{"compound": "BaNi2AsP", "space_group": "I4mm", "system": "(100) surface, 7.9 Å film", "method": "WC", "DOS near EF (about ±0.2 eV) [states/eV per atom]": 0.838}
{"compound": "(111) Cu3Au-type TiZn3 surface", "system": "thickness t = 4.5 Å", "method": "optB86b-vdW", "remark": "doubtful", "DOS near EF (about ±0.2 eV) [states/eV per atom]": 0.670}
{"compound": "NiCuIn", "space_group": "P3m1", "method": "DFT-LDA", "DOS near EF (about ±0.2 eV) [states/eV per atom]": 0.449}
{"compound": "Ag3Sn", "system": "film, in (100) orientation,, around 7 angstroms thick, outermost silver swapped out for copper", "method": "DFT (PBEsol)", "remark": "doubtful", "DOS near EF (about ±0.2 eV) [states/eV per atom]": 0.403}